Computed values

* Hf2PdAl3 (space group R-3m): r2SCAN phonon-limited resistivity at 300 K 27.8 μΩ cm
* Mg2RhAl3 (space group P63/mmc): PBEsol phonon-limited resistivity at 300 K 19.8 μΩ cm